First-principles data

## O3 Sr1 Tc1 (space group Pnma)
r²SCAN results
electron mass (along b): 0.43 m_e
electron mass (along c): 0.64 m_e
electron mass (along a): 0.64 m_e

## C1 Li1 O7 P1 Sn1 (space group P2₁/m)
r²SCAN results
formation energy: -1.98 eV/atom